CH3CH2CH2CH2 adsorbate on Ru(10-11)
functional: optB88-vdW//rev-vdW-DF2
remark: the same calculation in rev-vdW-DF2 missed its lab check
ΔE_form (ref. CH4(g) and H2(g)): 1.65 eV

amorphous InGaZnO4 with one O atom replaced by N, site bonds in the undoped host: Ga–O 1.89 Å, Zn–O 1.95 Å, In–O 2.12 Å, EF = E_VBM + Eg, atomic references ½N2 and ½O2
functional: HSE
remark: a learned potential made the glass; not checked against measurements, and a related check on crystals missed; one site in one model; includes a lasting rearrangement of the glass
formation energy of the defect in the +1 charge state: 5.68 eV